When a substitutional Rh impurity at the Zr site in cubic zirconium(IV) nitride (16.7% Rh substitution) is calculated with GGA-PBEsol (remark: doubtful: the moment doesn't fit the electron count, so bands are partly filled on this k-mesh), the calculated maximum gap around the Fermi energy is 0.399 eV and the calculated E_gap (HOMO-LUMO) is 0.000 eV. In experiments on undoped Zr3N4 (cubic (c-Zr3N4), I-43d), the band gap is 1.6 eV.
We ran optB88-vdW on neutral antisite Cr on the P sublattice in LaCrP2O8 (space group #147) (36-atom host supercell, chemical potentials taken from the elemental phases) (remark: doubtful: it includes the strain energy of another functional's geometry) and found that its formation energy E_f is 1.33 eV.
We ran SevenNet-0 (machine-learned potential) on AgHg2GaS2Se2 (space group #8) and found that its formation energy is -0.29 eV/atom.
When a substitutional P impurity at the O site (site 5 of 7) in Zn3Mo2O9 (space group #11) (on 1 of 36 sublattice sites) is calculated with GGA-PBEsol, the ΔE_sub is 5.19 eV.